Calculated properties

With B3LYP-D4/C-PCM, we obtain for the first intermediate in the aqueous cleavage of the Ge-H bond of GeH2(GeH3)-H (a cluster model of germanium) by NH2O⁻ (3 further explicit waters, etchant at 1 mol/L, associative path; at this point: adduct) an interatomic distance r(Ge-H) for the bond to the departing group of 1.653 Å, a d(Ge–O) of the new bond of 2.193 Å and a ∠(new bond, bond to LG) of 175 degrees.